Computed values

formula	space group	case	functional	remark	energy change on moving the guest from a bulk cubic site on its lower-energy side of the polar fault to the site nearest the fault plane (negative if bound) [eV]	energy change on moving the guest from a bulk cubic site on its lower-energy side of the polar fault to the lowest-energy site near the fault (negative if bound) [eV]
SiC	#186	N_Si at the (0001) double Shockley stacking fault (2SSF) of type (6,2), polytype 4H, Zhdanov numbers along the outward normal of the Si face, net charge +1	PBEsol on rescaled r2SCAN geometries (VASP)	not checked against measurements; uncertain by about 0.01 eV from the potential step across the fault	0.115	0.060